{"compound": "yttrium platinum aluminum silicide YPt2AlSi", "space_group": "P4/nmm", "method": "r2SCAN", "average Bader charge of Y [e]": 1.83, "average Bader charge of Pt [e]": -2.32, "average Bader charge of Al [e]": 1.88, "average Bader charge of Si [e]": 0.94}
{"compound": "BaCu3Ti4O12", "space_group": "Im-3", "method": "HSE06", "computed band gap [eV]": 3.2}
{"compound": "Ti8FeZn3", "space_group": "P4/mmm", "method": "r2SCAN", "11 component of the elastic stiffness tensor in Voigt notation [GPa]": 226, "12 component of the elastic stiffness tensor in Voigt notation [GPa]": 62.3, "13 component of the elastic stiffness tensor in Voigt notation [GPa]": 110, "33 component of the elastic stiffness tensor in Voigt notation [GPa]": 159, "44 component of the elastic stiffness tensor in Voigt notation [GPa]": 101, "66 component of the elastic stiffness tensor in Voigt notation [GPa]": 43.6}
{"compound": "La-Ni-Ga compound LaNi2Ga", "space_group": "Pmma", "method": "r2SCAN", "density of states at the Fermi level [per eV per atom]": 0.50}
{"compound": "Ta-Cr-Mn compound TaCrMn", "space_group": "Imma", "method": "r2SCAN", "maximum sphere-projected spin moment [Bohr magnetons]": 2.15, "relative energy of the lowest-lying non-altermagnetic spin structure (lowest altermagnet taken as zero) [meV per magnetic atom]": -102}
{"compound": "Nb-Co-Rh compound Nb2CoRh5", "space_group": "Amm2", "method": "r2SCAN", "11 component of the elastic stiffness tensor in Voigt notation [GPa]": 466, "12 component of the elastic stiffness tensor in Voigt notation [GPa]": 145, "13 component of the elastic stiffness tensor in Voigt notation [GPa]": 173, "22 component of the elastic stiffness tensor in Voigt notation [GPa]": 445, "23 component of the elastic stiffness tensor in Voigt notation [GPa]": 160, "33 component of the elastic stiffness tensor in Voigt notation [GPa]": 431}
{"compound": "Sr2PdPt2", "space_group": "C2/c", "method": "r2SCAN", "main component Vzz of the EFG tensor at Sr [×10²¹ V/m²]": 5.72, "Sr-site field-gradient asymmetry parameter": 0.65, "unsigned quadrupole coupling constant (QCC) of Sr [MHz]": 42.2, "highest-frequency Sr NQR line [MHz]": 6.79, "main component Vzz of the EFG tensor at Pd [×10²¹ V/m²]": -7.11, "Pd-site field-gradient asymmetry parameter": 0.26}
{"compound": "LiMn(SO4)(OH)", "space_group": "P21/c", "method": "HSE06", "computed band gap [eV]": 5.3}
{"compound": "copper manganese iron telluride CuMnFeTe4", "space_group": "P4122", "method": "r2SCAN", "magnetization [T]": 0.41, "electron spin polarisation at εF [%]": 56}
{"compound": "HNaS4", "space_group": "P-1", "method": "r2SCAN + spin-orbit coupling", "r2SCAN+SOC band gap [eV]": 1.31}
{"compound": "Mn-Au-Zn compound MnAu2Zn3", "space_group": "Cmmm", "method": "r2SCAN", "11 component of the elastic stiffness tensor in Voigt notation [GPa]": 148, "12 component of the elastic stiffness tensor in Voigt notation [GPa]": 109, "13 component of the elastic stiffness tensor in Voigt notation [GPa]": 112, "22 component of the elastic stiffness tensor in Voigt notation [GPa]": 155, "23 component of the elastic stiffness tensor in Voigt notation [GPa]": 94.3, "33 component of the elastic stiffness tensor in Voigt notation [GPa]": 151}
{"compound": "Hf4FeNiP2", "space_group": "Pm", "method": "r2SCAN", "bulk resistivity times mean free path along the axis where the product is largest [×10⁻¹⁶ Ω m²]": 53.4}
{"compound": "barium palladium indium germanide Ba2Pd4InGe3", "space_group": "P-4m2", "method": "r2SCAN", "bulk modulus K [GPa]": 80}
{"compound": "AsSbTe3", "space_group": "Pnma", "method": "r2SCAN+rVV10", "11 component of the elastic stiffness tensor in Voigt notation [GPa]": 39.5, "12 component of the elastic stiffness tensor in Voigt notation [GPa]": 22.3, "13 component of the elastic stiffness tensor in Voigt notation [GPa]": 25.8, "22 component of the elastic stiffness tensor in Voigt notation [GPa]": 70.9, "23 component of the elastic stiffness tensor in Voigt notation [GPa]": 14.2, "33 component of the elastic stiffness tensor in Voigt notation [GPa]": 25.9}
{"compound": "Y-Hf-Co compound YHf2Co2", "space_group": "I4/mmm", "method": "r2SCAN", "distance between nearest cobalt atoms [angstrom]": 2.20, "nearest-neighbour Hf–Co distance [angstrom]": 2.60, "nearest-neighbour Y–Co distance [angstrom]": 3.26}
{"compound": "Sr-Mg-Ag-Au compound SrMgAgAu", "space_group": "R3m", "method": "r2SCAN", "11 component of the elastic stiffness tensor in Voigt notation [GPa]": 88.8, "12 component of the elastic stiffness tensor in Voigt notation [GPa]": 40.8, "13 component of the elastic stiffness tensor in Voigt notation [GPa]": 25.2, "33 component of the elastic stiffness tensor in Voigt notation [GPa]": 53.8, "44 component of the elastic stiffness tensor in Voigt notation [GPa]": 17.7, "14 component of the elastic stiffness tensor in Voigt notation [GPa]": 1.4}